Computed values

[DFT (r2SCAN)] LiZn2VMoO8 (R3, No. 146): volume = 14.8 Å³ per atom
[DFT (r2SCAN)] RbLi6(BO3)2F (Pnma, No. 62): shear modulus = 30 GPa, Young's modulus = 75 GPa
[DFT (r2SCAN)] Al3O4(OH) (C2, No. 5): density = 3.75 g/cm³, energy above competing phases = 40 meV/atom, cohesive energy = 5.94 eV/atom
[DFT (r2SCAN)] MgAuAl (F-43m, No. 216): shear modulus = 29.1 GPa, Young's modulus = 78.2 GPa